Calculated properties

compound  space group  theory  remark  static relative permittivity
monoclinic SnSO5  C2/c, monoclinic  PBEsol  -  8.6
monoclinic Ga4B2N4AsP  Cm, monoclinic  PBEsol  doubtful  12.4
monoclinic Be2Zn2Te3S  Cm, monoclinic  PBEsol  -  10.7
monoclinic Li2Ta5NbO16  Pc, monoclinic  r2SCAN  -  28.4
monoclinic BaCa3Au2O4Cl2  Pm, monoclinic  PBEsol  -  9.7
Ca10N4SeS3  P1  PBEsol  -  16.7
rhombohedral Rb3Ag3As2  R-3m, rhombohedral  PBEsol  doubtful  12.8
rhombohedral Na5HCl4  R-3m, rhombohedral  PBEsol  -  7.8
tetragonal Cs2NiH4  I4/mmm, tetragonal  PBEsol  -  6.6
monoclinic Al5GaSi6P6  Cm, monoclinic  PBEsol  -  12.0
CaZnSiGeN4  I-4  PBEsol  -  11.8
monoclinic ordered ZnSe0.25Te0.75  Cm, monoclinic  PBEsol  doubtful  11.2
Pb3ZnSTe3  Amm2  PBEsol  doubtful  43.2
monoclinic Cd2HgC3N6  C2/m, monoclinic  PBEsol  -  14.5
SiGeC4N8  P-43m  PBEsol  -  4.8
monoclinic ScInGaAlN4  Pm, monoclinic  PBEsol  -  11.4
orthorhombic Rb2TeSe2  Cmc2_1, orthorhombic  PBEsol  doubtful  20.3
triclinic CuAgAs2O4  P1, triclinic  PBEsol  -  9.4
monoclinic RbNaCuP  P2_1/m, monoclinic  PBEsol  doubtful  12.6
Cd5PbS6  C2/m  PBEsol  doubtful  40.1
Cs2KInF4  Cm  PBEsol  -  12.8
tetragonal CdZn4S3Se2  I-4m2, tetragonal  PBEsol  doubtful  10.0
trigonal MgAs2O6  P-31m, trigonal  PBEsol  -  10.4
FrK2NbO4  I-42m  PBEsol  -  11.4